First-principles data

When Ba (Fm-3m) is calculated with PET-MAD-S 1.6 (machine-learned potential), the structural energy difference ΔE relative to the bcc phase is 26.05 meV atom⁻¹.